Pb3CaO4 (Cmmm) by DFT-r2SCAN => shear modulus (Hill average) 47.12 GPa, Young's modulus (Hill average) 122.5 GPa, Poisson's ratio (Hill average) 0.300, longitudinal speed of sound in a polycrystal 4.290 km/s, transverse speed of sound in a polycrystal 2.294 km/s, elastic Debye temperature 297.7 K
HfSn2Te6, two-dimensional (2D) nanosheet by DFT (LDA) (remark: doubtful) => work function 5.52 eV
ScNbMnFe (P4_2/mmc), (001) in-plane biaxial strain of +4.5%, no out-of-plane cell relaxation by DFT-PBEsol => mean distance to the nearest neighbour 2.716 Å, shortest distance from Mn to its first shell of neighbours 2.716 Å, longest distance from Mn to its first shell of neighbours 2.716 Å
BaScRhO6 (P312) by MACE-MPA-0 (machine-learned potential) => elastic constant C44 21.79 GPa, Poisson's ratio (Hill average) 0.376, longitudinal speed of sound in a polycrystal 4.574 km/s, transverse speed of sound in a polycrystal 2.040 km/s, elastic Debye temperature 270.4 K
Ir2RhTe8 (P-1) by vdW-DF2 => volume 29.6 Å³ per atom
CsZnP (P-6m2) by DFT-r2SCAN => elastic constant C33 65.50 GPa, elastic constant C44 15.48 GPa, Poisson's ratio (Hill average) 0.226, longitudinal speed of sound in a polycrystal 4.016 km/s, transverse speed of sound in a polycrystal 2.389 km/s, elastic Debye temperature 258.6 K
FeIn4 (Im-3m) by DFT-HSE06 => density of states within about 0.2 eV of the Fermi level 0.364 states/eV per atom
H4MnAs3NS6 (R3), (0001) in-plane biaxial strain of +2.25%, no out-of-plane cell relaxation by DFT-r2SCAN => magnetic moment 0.33 μB per atom